Computed values

When Mn5Si3-type V5Si3 is calculated with r2SCAN, the net moment is 0.46 μB per atom.